DFT results

Formula; Symmetry; Case; Theory; Result
cubic TiMnCo₄; F4̄3m; -; PBEsol+SOC; "mean density of states in a window of roughly ±0.2 eV centred on E_F 1.129 states/eV per atom; largest atomic spin magnetic moment 3.320 μ_B; maximum on-site orbital magnetic moment (absolute value) 0.067 μ_B"
U2Pt2Sn; P4/mbm; -; LDA; "mean density of states in a window of roughly ±0.2 eV centred on E_F 2.864 states/eV per atom; spin polarization P close to the Fermi level 75.31 %; largest atomic spin magnetic moment 1.600 μ_B"
Pt2Ni; Cmcm; on the lattice of Ir2Ni; BLYP; magnetization M 0.36 μ_B/atom
rhombohedral Cu₃Se₂; R32; +3.6% biaxial strain parallel to (0001), zero out-of-plane strain; PBEsol; "mean density of states in a window of roughly ±0.2 eV centred on E_F 0.743 states/eV per atom; strain energy per atom 21.21 meV per atom; mean in-plane stress σ_∥ (positive = tensile) 5.386 GPa"